Calculated properties

When the GaAlSe3(010) surface (Cm, monoclinic) (film 3.8 angstroms in thickness) is calculated with DFT-PBEsol, the surface energy is 0.3 J m-2. When TiSiGe (F222, orthorhombic) is calculated with vdW-DF-cx, the mean density of states in a window of roughly ±0.2 eV centred on E_F is 0.369 states/eV per atom. We ran DFT (LDA) on lanthanum yttrium oxide (C2/m, monoclinic) and found that its average nearest-neighbor distance around Y (CN = 7) is 2.357 angstrom. We ran rVV10 on a sheet of ZrTiP2Cl2 (Pm) (2 layers) (remark: doubtful) and found that its valence band maximum below the vacuum level is 6.5 eV. As measured, GaP (F-43m) has an electron affinity of 3.75 eV. We ran DFT-PBE on the wurtzite gallium phosphide(11-20) surface (film 5.8 angstroms in thickness) and found that its CBM depth below vacuum is 4.5 eV. We ran rev-vdW-DF2 on a neutral selenium-on-sulfur antisite in ordered AlSe0.5S0.5 (P-6m2, hexagonal) (32-atom supercell, referenced to the pure elements) (remark: doubtful: it includes the strain energy of another functional's geometry) and found that its defect formation enthalpy ΔH_f is 0.6 eV. We ran PET-OMat-S+D3(BJ) (machine-learned potential) on Na4MgTe2Cl2 (I4/mmm) and found that its formation energy per atom is -1.3 eV/atom. When an arsenic-for-silicon substitution (site 2 of 2) in TaTi3Si4 (Pmmm, orthorhombic) (6.25% As-doped) is calculated with DFT-PBEsol, the mean density of states in a window of roughly ±0.4 eV centred on E_F is 0.590 states/eV per atom. We ran DFT-PBEsol on ordered In0.6Al0.4P0.8Sb0.2 (Cm, monoclinic) and found that its atomic volume is 25 A^3/atom. We ran DFT-PBEsol on the neutral hydrogen interstitial in gray antimony (Sb) (calculated in a cell of 32 atoms) (remark: doubtful) and found that its mean density of states in a window of roughly ±0.4 eV centred on E_F is 0.274 states/eV per atom. When the orthorhombic perovskite strontium hafnate(001) surface (Pnma, orthorhombic) (film 11.5 angstroms in thickness) is calculated with DFT-PBEsol, the CBM depth below vacuum is 2.0 eV. When monoclinic indium niobate is calculated with DFT (LDA), the formation energy per atom is -2.6 eV/atom.